Calculated properties

rhombohedral BaTiO3 [R3m], interstitial Mo, in the growth that favours it most, with chemical potentials relative to the elements of 0 eV for Mo
functional: r2SCAN with HSE06 band edges
remark: a lower state may be missing; not checked against measurements
E_f(q = +2, E_F = E_VBM): 0.36 eV
E_f(q = +1, E_F = E_VBM): 3.34 eV
E_f(q = 0, E_F = E_VBM): 7.07 eV